DFT results

Compound & Space group & Functional & Result \\
\hline
trigonal PuNaRbF$_6$ & P-31c & r2SCAN+U & saturation magnetization 0.26 T \\
orthorhombic Pt$_8$Mn & Immm & DFT (r2SCAN) & modulus of rigidity 78.5 GPa; Young's modulus (Y) 213 GPa; Poisson's coefficient ν 0.36; ρ$_{calc}$ 19.7 g/cm^3; bulk modulus 251 GPa; A$_U$ 0.35 \\